Simulation summary

According to HISS, oxygen vacancy near the GeO<sub>2</sub>/Ge(001) interface (2.1 Å into the amorphous GeO2 from interface 1, total charge 0, reaction: Ge-Ge + HF → Ge-F + H-Ge) (remark: one path at one site in one model; the reactants have a lower arrangement; not checked against measurements) has a forward barrier of 2.35 eV and a reaction energy (final less initial state) of 0.58 eV.
At the r2SCAN+rVV10 on rev-vdW-DF2 geometries level, an ordered monolayer of the thiol C18H38S (R-SH → RS* + ½ H2, R = octadecyl) on bare WC(0001), ending in W (remark: this kind of calculation missed its lab check) shows a packing density with the lowest energy per molecule (out of 3.9, 4.55 and 5.47) of 3.90 molecules/nm².
According to PBEsol, the band of the antisymmetric Ru-O stretch of O bonded to In and three Ru (2 modes per cell) at the reacting site after the step InMe3 → InMe2* + Me* on Ru(0001)-(2×2)-O (hcp hollow, 1/4 ML) (1.0 nm² cell) (remark: such values missed their lab check in r2SCAN+rVV10; another conformer than in r2SCAN+rVV10; the product may have lower forms) has a harmonic wavenumber (intensity-weighted mean) of 375 cm-1.
At the PW6B95-D3(BJ)//ωB97X-D3(BJ) level, the gas-phase protolysis MoCp2Cl2 + N2H4 → Mo(NH2NH)CpCl2 + CpH (remark: the same calculation in ωB97M-V missed its lab check on activation energies; a far lower saddle may exist) shows an activation enthalpy at 298 K (from separated reactants, singlet path) of 85.8 kJ/mol.
At the PBEsol level, the band of the Si-N stretch of NH2 bonded to Si (2 modes per cell) at the reacting site before the step N-H* + SiMe3Cl → N-SiMe3* + HCl on β-Si3N4(0001) with 6.0 NH2 and 6.0 NH per nm² (1.5 nm² cell) (remark: such values missed their lab check in r2SCAN+rVV10) shows a harmonic wavenumber (intensity-weighted mean) of 827 cm-1.
At the r2SCAN level, a Si vacancy near the SiO<sub>2</sub>/4H-SiC(11-20) interface (0.7 Å into the 4H-SiC from interface 1, at a site bonded to 3 C + 1 O, Fermi level at the VBM of 4H-SiC, against Si) (remark: one site in one model; a lower electronic state wasn't relaxed; not converged with the cell's size; not checked against measurements) shows a formation energy (charge -4) of 16.30 eV.
According to r2SCAN with semicore states, a Zn atom (bonded to 4 O at 1.92 to 2.17 Å) in amorphous In-Zn oxide (In:Zn = 1:5) (defect-free, quenched sample 4) (remark: such values missed their lab check; a learned potential made the glass) has a quadrupole coupling C_Q of ⁶⁷Zn of 33.4 MHz.
According to harmonic transition-state theory on r2SCAN+rVV10//rev-vdW-DF2, the reaction Pt(CH3)2(CO)2* → Pt(CH3)(CO)2* + CH3* on Si-terminated PtSi(011) (axes b < a < c) precovered with 17.7 Pt per nm² (1.58 nm² cell) (remark: the same calculation in rev-vdW-DF2 missed its lab check on clean surfaces' barriers; an adsorbed state may be short-lived; it may split as it lands; may be too fast, as any rise to the separated fragments isn't counted) has a log10 of the forward rate constant in s⁻¹ (200 °C) of 8.3, a log10 of the forward rate constant in s⁻¹ (300 °C) of 9.1 and a log10 of the forward rate constant in s⁻¹ (400 °C) of 9.7.
According to r2SCAN molecular dynamics, a recoiling B atom in B1 N1 (space group F-43m, no. 216) (bonded to 4 N, 184-atom cell at 0 K, kicked along [-1 -0.72 0.65], 11° from pointing at a bonded neighbour, on a line that passes 0.3 Å from the N atom 1.5 Å ahead) (remark: not checked against measurements; from the kinematics of one head-on collision with a free atom) has a minimum Xe ion energy to give the threshold recoil (for any lasting damage) of 122 eV and a minimum electron energy to give the threshold recoil (for any lasting damage) of 147 keV.
At the DD-r2SCAN level, Zr on Ga's site next to a vacancy of Ga in beta-Ga2O3 (space group C2/m) (on the Ga site with 4 O neighbours at a mean 1.84 Å and the Ga site with 4 O neighbours at a mean 1.84 Å, net spin 2 μB at charge +2 and 1 μB at charge +1) (remark: the same atoms are lower as another defect; one charge is never the lowest (negative U); the pair isn't bound at some charges; one vibration describes it poorly; such values missed their lab check) shows a Huang Rhys factor (charge +2, from the geometry of charge +1) of 68, an effective phonon energy (charge +2, along the +2/+1 configuration coordinate) of 21 meV, a Huang Rhys factor (charge +1, from the geometry of charge +2) of 80, an effective phonon energy (charge +1, along the +2/+1 configuration coordinate) of 31 meV and an emission width at 0 K (electron capture at charge +2) of 0.51 eV.
At the transition-state theory with Eckart tunneling on r2SCAN-D4//ωB97X-D3(BJ) level, the ligand-exchange pathway from TiH(CH<sub>3</sub>)Cl<sub>2</sub> + SiH<sub>4</sub> to TiH<sub>2</sub>(CH<sub>3</sub>)Cl + SiH<sub>3</sub>Cl in the gas phase (remark: not checked against measurements) shows a log10 of the rate constant in cm³ molecule⁻¹ s⁻¹ (100 °C, high-pressure limit) of -28.5, a log10 of the rate constant in cm³ molecule⁻¹ s⁻¹ (200 °C, high-pressure limit) of -25.3, a log10 of the rate constant in cm³ molecule⁻¹ s⁻¹ (300 °C, high-pressure limit) of -23.2 and a log10 of the rate constant in cm³ molecule⁻¹ s⁻¹ (400 °C, high-pressure limit) of -21.7.
At the transition-state theory with Eckart tunneling on r2SCAN-D4//ωB97X-D3(BJ) level, the gas-phase abstraction Rh(MeCp)(chd) + Br → Rh(cyclo[CH2CHCHCHCHCH])(MeCp) + HBr (chd: 1,3-cyclohexadiene) (remark: not checked against measurements; overstated, as the saddle lies below the reactants) shows a log10 of the rate constant in cm³ molecule⁻¹ s⁻¹ (100 °C, high-pressure limit) of -9.5, a log10 of the rate constant in cm³ molecule⁻¹ s⁻¹ (200 °C, high-pressure limit) of -9.5, a log10 of the rate constant in cm³ molecule⁻¹ s⁻¹ (300 °C, high-pressure limit) of -9.5 and a log10 of the rate constant in cm³ molecule⁻¹ s⁻¹ (400 °C, high-pressure limit) of -9.4.
At the binary-encounter-Bethe (BEB) theory on G0W0 levels//ωB97X-D3(BJ) level, gaseous Pd(acac)2 (name: bis(acetylacetonato)palladium) (remark: not checked against measurements) shows an electron-impact ionization rate coefficient (Maxwellian electrons, kT = 2 eV) of 1.2e-15 m³/s, an electron-impact ionization rate coefficient (Maxwellian electrons, kT = 3 eV) of 8.7e-15 m³/s, an electron-impact ionization rate coefficient (Maxwellian electrons, kT = 5 eV) of 5.2e-14 m³/s and an electron-impact ionization rate coefficient (Maxwellian electrons, kT = 10 eV) of 2.6e-13 m³/s.
According to r2SCAN, HfO<sub>2</sub> (tetragonal, P42/nmc) with [Y] = 12.5% of cation sites, compensating [V_O] = 3.12% of O sites and the dopants filling consecutive cation planes normal to the FE-phase b axis one by one (stress-free, Hf28Y4O62 cell) (remark: the same calculation in r2SCAN+rVV10 missed its lab check; the tetragonal cell is distorted, and is tetragonal only on average) has an energy relative to the polar Pca21 phase of 2.3 meV per formula unit.
At the B3LYP-D4/C-PCM level, the first intermediate of Mo–O bond scission in MoO<sub>2</sub>(OH)-OMoO<sub>2</sub>OH (MoO<sub>3</sub> cluster model) by aqueous HF<sub>2</sub>⁻ (6 further explicit waters, etchant at 1 mol/L, a path on which the metal first binds the new group; at this point: with the bond whole and a new group other than water on the metal) shows a Mo-O distance (bond to the leaving group) of 1.910 Å, a Mo-F distance (new bond) of 1.931 Å and an angle between the new bond and the bond to the leaving group of 153 degrees.
According to r2SCAN, cleavage through a sheet of interstitial Li in the (111) plane of C (space group Fd-3m) (4.56 Li per nm² or 1 per 4 primitive cells of the plane, neutral cell, cut between atomic planes 1.54 Å apart) has a traction (at a rigid opening of 0.25 Å) of 48.2 GPa, a traction (at a rigid opening of 0.45 Å) of 57.8 GPa, a traction (at a rigid opening of 0.53 Å) of 58.3 GPa, a traction (at a rigid opening of 0.65 Å) of 56.5 GPa, a traction (at a rigid opening of 0.9 Å) of 42.9 GPa and a traction (at a rigid opening of 1.4 Å) of 15.0 GPa.
According to r2SCAN, Be on Si's site at the Si core of the Lomer edge dislocation in C1 Si1 (space group F-43m, no. 216) (Burgers vector 1/2⟨110⟩, line along ⟨110⟩, glide plane (001), core structure: 5/7 ring, one defect per 12.3 Å of line) (remark: the crystal between the cell's cores is strongly sheared) has a distance from Be to its nearest atom (at the core, charge 0) of 1.70 Å, a Löwdin charge of Be (at the core, charge 0) of 1.48 e, a distance of its best site from the core's centre (charge 0) of 2.8 Å and an excess Voronoi volume of its best site in the clean core (charge 0) of 13.5 %.
At the binary-encounter-Bethe (BEB) theory on Hartree-Fock orbitals with an ωB97M-V threshold level, gaseous BaO (name: barium monoxide) (remark: not checked against measurements; too low, as an outer core shell is left out) shows an electron-impact ionization rate coefficient (Maxwellian electrons, kT = 2 eV) of 2.1e-15 m³/s.
According to RPBE, N diffusion along the coherent interface of Ir(111) with Ru(0001) (matched at 1:1 surface cells, rotated by 0°, Ru strained by 0.5% and 0.5%) (remark: the same calculation in r2SCAN missed its lab check; an idealized interface) has a migration barrier of the interstitial N (along [-101]) of 1.52 eV and a migration barrier of the interstitial N (along [1-21]) of 1.52 eV.
According to r2SCAN+rVV10 on rev-vdW-DF2 geometries, an ordered monolayer of the sulfonic acid C4H10O3S (R-SO3H → RSO3* + ½ H2, R = butyl) on clean gold (111) surface (remark: not checked against measurements; without the herringbone reconstruction; a small difference, which magnifies errors) has a reaction energy per added molecule (on going from 3.43 to 3.92 per nm², negative if favourable) of -1.3 eV and a reaction energy per added molecule (on going from 3.92 to 4.58 per nm², negative if favourable) of -0.8 eV.
At the optB86b-vdW on r2SCAN geometries level, the cadmium interstitial (Cd<sub>i</sub>) in Ta<sub>4</sub>N<sub>3</sub> (tantalum nitride) (space group I4/mmm, no. 139) (vacancy-ordered rock-salt structure) (remark: not checked against measurements) shows a solution energy (against bulk Cd) of 7.78 eV.
According to r2SCAN+rVV10, one triplet O2 molecule in a-SiOₓ (x = 1.75, Si<sub>40</sub>O<sub>70</sub> model) (at one cell's bottleneck, in a ring of 7 Si and 7 O atoms, centred 1.9 Å from the nearest atom of the undisturbed glass, closest contact O to O 2.48 Å, at the transition state) (remark: the glass is a bond-switching model; the search can miss sites where the gas takes an electron or reacts) has a Bader charge of the molecule of -0.04 e, a share of the free molecule's spin that stays on it of 0.98, a bond length in the molecule of 1.225 Å, a largest displacement of an atom of the glass of 0.89 Å and a strain energy of the glass of 0.54 eV.
At the G0W0@ωB97X-D3(BJ)//ωB97X-D3(BJ) level, gaseous IrCl2Br2 (name: dibromodichloroiridium) (remark: not checked against measurements; a ground state's spin is unsure) shows a binding energy of occupied level 7 (counted from the highest, with levels of like energy grouped) of 11.1 eV, a binding energy of occupied level 8 (counted from the highest, with levels of like energy grouped) of 11.4 eV, a binding energy of occupied level 9 (counted from the highest, with levels of like energy grouped) of 12.2 eV, a binding energy of occupied level 10 (counted from the highest, with levels of like energy grouped) of 12.5 eV, a binding energy of occupied level 11 (counted from the highest, with levels of like energy grouped) of 12.8 eV and a binding energy of occupied level 12 (counted from the highest, with levels of like energy grouped) of 13.6 eV.
At the r2SCAN+rVV10//rev-vdW-DF2 level, Rh(CH<sub>2</sub>CHCH<sub>2</sub>)<sub>3</sub>* → Rh(CH<sub>2</sub>CHCH<sub>2</sub>)<sub>2</sub>(CH<sub>2</sub>CHCH)* + H* on Rh(111) precovered with 3.8 NH/nm² (1.57 nm² cell) (remark: the same calculation in rev-vdW-DF2 missed its lab check on clean surfaces' barriers; the slab's lower magnetic state isn't used) shows an activation barrier from the adsorbed reactant of 1.02 eV.
According to RPBE//r2SCAN+rVV10, the reaction C(CH3)3* → H* + CH2C(CH3)2(g) (β-hydride elimination; the group's β H atom goes to the Ga atom that bore the alkyl) at a threefold atom at the trench's edge and the dimer atom that it bears (Ga-C(CH3)3 and bare As) on otherwise pristine GaAs(001)-(2×4)β2 (2.55 nm² cell) (remark: not checked against measurements) has an activation barrier of 0.92 eV, a reverse barrier (from the adsorbed products) of 0.23 eV and an overall barrier (largest rise from any state to a later one, desorption included) of 0.92 eV.
At the DD-PBE0 level, O_i in low-density a-InGaZnO<sub>4</sub> (ρ = 4.75 g/cm³) (at a site where it rests at charge 0 as a peroxide ion, with O bonded to Ga at 1.90 Å, In at 2.28 Å, and O bonded to Zn at 2.15 Å, In at 2.25 Å, In at 2.26 Å, Fermi level at the conduction band minimum, against ½O2) (remark: a learned potential made the glass; not checked against measurements, and a related check on crystals missed; one site in one model; includes a lasting rearrangement of the glass) shows a formation energy (charge -2) of -2.97 eV.
According to HSE06, Ti on Mg's site next to interstitial H in MgO (space group Fm-3m) (charge 0, spin 1/2, about Cs symmetry, nucleus: Mg with 1 H at 1.84 Å and 6 O at 2.09 to 2.26 Å, 2.87 Å from the atom with the most spin, mean of 2 alike) (remark: the isotropic part lacks core polarization) has a principal ²⁵Mg hyperfine value (smallest in size) of 0.15 MHz, a principal ²⁵Mg hyperfine value (middle in size) of 0.83 MHz and a principal ²⁵Mg hyperfine value (largest in size) of 0.90 MHz.
At the r2SCAN+rVV10 on rescaled rev-vdW-DF2 geometries level, Nb in place of one Mo atom 2.3 Å below the Mo/Si-terminated tetragonal MoSi2(110) surface (remark: the same calculation in rev-vdW-DF2 missed its lab check on pure metals) shows a substitution energy (Nb taken from solid Nb, Mo returned to solid Mo) of 0.23 eV and a segregation energy (from the like site 4.6 Å deep, negative if this site is favored) of -0.01 eV.
According to r2SCAN+rVV10, a bilayer of HfSSe (S-Hf-Se from the bottom) on ZrS2 with its upper layer shifted 5/12 of the cell's long diagonal from AbC CbA stacking (sites lettered from the bottom, anions in capitals, strained to a common lattice, AbC AcB is at 1/3) (remark: not checked against measurements) has an energy relative to AbC AcB stacking of 7.02 meV per unit cell, an interlayer spacing between the facing atomic planes of 3.121 Å and an electrostatic potential step (vacuum above minus below) of -11.6 mV.
At the RPBE//r2SCAN+rVV10 level, initially adsorbate-free monoclinic ZrO<sub>2</sub>(001) (restructured, HBr uptake of 11.2 molecules nm⁻²) (1.07 nm² cell) (remark: a rebuilt layer, which a real surface needn't reach) shows a shift of the vacuum level from the unmodified surface (against the potential deep in the slab) of 0.99 eV.
According to HSE06, Ag on Zn's site next to Li on Zn's site in wurtzite ZnO (space group P63mc) (charge 0, spin 1, about Cs symmetry, nucleus: O with 3 Zn at 2.01 to 2.02 Å and 1 Ag at 2.10 Å, 2.1 Å from the atom with the most spin) has an isotropic ¹⁷O hyperfine coupling a of -24.7 MHz, an axial ¹⁷O hyperfine coupling b (A∥ = a + 2b) of -31.1 MHz, a quadrupole coupling eQVzz/h of ¹⁷O of -7.33 MHz, a field-gradient asymmetry η of 0.08, a net spin on the atom (in its Voronoi cell) of 0.400 electrons and a net s spin on the atom (in its PAW sphere) of 0.009 electrons.
At the HSE06 (relaxed in HSE06) level, the O<sub>2</sub> interstitial in amorphous Ga-Zn oxide with a cation ratio of Ga:Zn = 1:2 (at a site beside a void where it rests at charge 0 as a triplet O2 molecule, with O bonded to Zn at 2.46 Å, and O bonded to Zn at 2.36 Å) (remark: a learned potential made the glass; not checked against measurements, and a related check on crystals missed; one site in one model) shows a transition level below conduction band (0/-2) of 0.93 eV, a transition level below conduction band (0/-1) of 1.19 eV and a transition level below conduction band (-1/-2) of 0.67 eV.